Computed values

B2NP [No. 156], biaxially strained by -0.75% in the (0001) plane by PBE (remark: doubtful: the gap is so narrow that the bands may be inverted) → conduction-band effective mass 0.42 m_0